DFT results

compound	symmetry	system	functional	result
Fe4Ni3	I4/mmm	double counting: fixed, bands: r2scan, kelvin: 600	r2SCAN+DMFT at 600 K with a fixed double counting, paramagnetic, with an assumed rate for phonons	resistivity at 600 K by DMFT 77 μΩ cm; paramagnet's Seebeck coefficient at 600 K by DMFT -4 μV/K
Ga₂GeTe	I4̄2d	-	r²SCAN	electronic permittivity by r2SCAN 13.57
barium trisulfide (BaS₃)	P4̄2₁m	-	r²SCAN	lattice thermal conductivity along a at 300 K by the Boltzmann equation in r2SCAN 1.83 W/(m K); lattice thermal conductivity along b at 300 K by the Boltzmann equation in r2SCAN 1.83 W/(m K); lattice thermal conductivity along c at 300 K by the Boltzmann equation in r2SCAN 1.68 W/(m K); free path beyond which half of the heat is carried at 300 K by the Boltzmann equation in r2SCAN 29.7 nm; mean lattice thermal conductivity with one isotope of each element at 300 K by the Boltzmann equation in r2SCAN 1.78 W/(m K); share of the heat-carrying phonons' scattering that is by four-phonon collisions at 300 K by the Boltzmann equation in r2SCAN 8.9 %
Mg2RhGe	P63/mmc	-	r²SCAN	shear modulus 57 GPa; Young's modulus 143 GPa